crystal	case	method	remark	result
5-layer stack of BN in Ab Bc Cb Ac Ca stacking	sites lettered from the bottom, anions in capitals	HSE06 on r²SCAN+rVV10 geometries	not checked against measurements	CBM at M vs. vacuum (top surface) -1.158 eV; CBM weight on layer 1 from the bottom 9 %; CBM weight on layer 2 from the bottom 36 %; CBM weight on layer 3 from the bottom 38 %; CBM weight on layer 4 from the bottom 15 %; CBM weight on layer 5 from the bottom 3 %
5-layer MoS2 with AbA BcB CaC AbA BcB stacking	sites lettered from the bottom, anions in capitals	HSE06 on r²SCAN+rVV10 geometries	not checked against measurements	conduction band edge at K with respect to the vacuum level above the slab -4.419 eV; CBM weight on layer 1 from the bottom 100 %; CBM weight on layer 2 from the bottom 0.00 %; CBM weight on layer 3 from the bottom 0.00 %; CBM weight on layer 4 from the bottom 0.00 %; CBM weight on layer 5 from the bottom 0.00 %
5-layer stack of WSe2 in AbA BcB CbC BcB AbA stacking	sites lettered from the bottom, anions in capitals	rev-vdW-DF2 with spin-orbit coupling	not checked against measurements	conduction band edge at a fraction 0.56 of the path from Γ to K with respect to the vacuum level above the slab -4.054 eV; CBM weight on layer 1 from the bottom 16 %; CBM weight on layer 2 from the bottom 26 %; CBM weight on layer 3 from the bottom 18 %; CBM weight on layer 4 from the bottom 26 %; CBM weight on layer 5 from the bottom 16 %
5-layer stack of WS2 in AbA BcB CbC AcA CaC stacking	sites lettered from the bottom, anions in capitals	HSE06 on r²SCAN+rVV10 geometries	not checked against measurements	conduction band edge at K with respect to the vacuum level above the slab -3.803 eV; CBM weight on layer 1 from the bottom 0.00 %; CBM weight on layer 2 from the bottom 0.00 %; CBM weight on layer 3 from the bottom 0.00 %; CBM weight on layer 4 from the bottom 100 %; CBM weight on layer 5 from the bottom 0.00 %